According to r2SCAN, Y6RhP2Se3 [C2/m, monoclinic] (remark: metallic, and in good metals electrons carry most of the heat) has a ratio of bulk to shear moduli (K/G) of 1.71, a longitudinal elastic wave velocity (v_l) of 5.13 km/s, a S-wave velocity V_S of 2.94 km/s, an average acoustic velocity of 3.27 km/s, a Debye temp. of 339 K and a minimal lattice thermal conductivity (k_min) of 0.74 W/mK.